Computed values

[SCAN+rVV10] KAuTe2 (No. 127), (100)-oriented surface, 8.0 Å film: electron affinity (EA) = 4.30 eV
[r²SCAN+D3(BJ)] VSnS4 (No. 31), nanosheet, 2 layers (remark: doubtful: the cells may differ in a second way, such as a distortion that only some of them made, so their differences needn't come from the stated change): electron affinity (EA) = 6.34 eV
[HSE06] ScIn4N5 (No. 87), (100)-oriented surface, 7.3 Å film (remark: doubtful: the cells may differ in a second way, such as a distortion that only some of them made, so their differences needn't come from the stated change): electron affinity (EA) = 4.11 eV
[vdW-DF-cx] Cs2NaVO4 (No. 11), (010)-oriented surface, 15.3 Å film: electron affinity (EA) = 1.19 eV
[TASK] InAlO3 (No. 62), (100)-oriented surface, 7.9 Å film: electron affinity (EA) = 3.54 eV
[HISS+SOC] Ca2GeS4 (No. 70), (001)-oriented surface, 11.3 Å film: electron affinity (EA) = 3.41 eV
[PBEsol] Ag2HgGeS2Te2 (No. 42), (110)-oriented surface, 9.0 Å film (remark: doubtful: the cells may differ in a second way, such as a distortion that only some of them made, so their differences needn't come from the stated change): electron affinity (EA) = 4.16 eV
[HISS] MoSSe, Sb substitutional on Se in a sheet, 1 in 12 (remark: doubtful): electron affinity (EA) = 5.23 eV
[LDA] CuNiSbS3 (No. 19), (010)-oriented surface, 3.7 Å film: electron affinity (EA) = 5.13 eV
[N12-SX] Ga3Al2P2Sb3 (No. 8), (010)-oriented surface, 6.2 Å film: electron affinity (EA) = 4.56 eV
[PBEsol] RbO4Br (No. 62), (100)-oriented surface, 4.7 Å film: electron affinity (EA) = 3.72 eV
[HSEsol] Th2S2SeH2 (No. 166), nanosheet, 3 layers: electron affinity (EA) = 4.32 eV